First-principles data

With PBEsol, we obtain for a single Cu adatom on a coherently strained Ti bilayer on a substrate of Ta(110) (remark: not checked against measurements; the added element's arrangement is assumed) a lowest-barrier direction's hop activation energy of 0.250 eV.